DFT results

[ωB97M-V//ωB97X-D3(BJ)] gaseous AlHF, name: fluorohydridoaluminium: Al 3p weight in the excess-electron MO of the relaxed anion = 41 %, Al 3s weight in the excess-electron MO of the relaxed anion = 35 %, H 1s weight in the excess-electron MO of the relaxed anion = 15 %, F 2p weight in the excess-electron MO of the relaxed anion = 4 %, weight of the relaxed anion's excess-electron orbital outside the span of the occupied free-atom shells = 5 %, excess-electron orbital RMS radius (optimised anion) = 2.0 Å
[ωB97M-V//ωB97X-D3(BJ)] gaseous AlH2F, name: fluorodihydridoaluminium: Al 3p weight in the excess-electron MO of the relaxed anion = 66 %, Al 3s weight in the excess-electron MO of the relaxed anion = 16 %, H 1s weight in the excess-electron MO of the relaxed anion = 7 %, weight of the relaxed anion's excess-electron orbital outside the span of the occupied free-atom shells = 7 %, excess-electron orbital RMS radius (optimised anion) = 2.2 Å
[ωB97M-V//ωB97X-D3(BJ)] gaseous AlMe2(NiPr2), name: (diisopropylamido)dimethylaluminium (remark: the ion is at best metastable): Al 3p weight in the excess-electron MO of the relaxed anion = 46 %, Al 3s weight in the excess-electron MO of the relaxed anion = 15 %, H 1s weight in the excess-electron MO of the relaxed anion = 7 %, N 2p weight in the excess-electron MO of the relaxed anion = 5 %, C 2p weight in the excess-electron MO of the relaxed anion = 5 %, C 2s weight in the excess-electron MO of the relaxed anion = 4 %
[ωB97M-V//ωB97X-D3(BJ)] gaseous Al(SiH3)2, name: bis(silyl)aluminium: Al 3p weight in the excess-electron MO of the relaxed anion = 38 %, Al 3s weight in the excess-electron MO of the relaxed anion = 32 %, Si 3p weight in the excess-electron MO of the relaxed anion = 12 %, H 1s weight in the excess-electron MO of the relaxed anion = 9 %, weight of the relaxed anion's excess-electron orbital outside the span of the occupied free-atom shells = 6 %, excess-electron orbital RMS radius (optimised anion) = 2.2 Å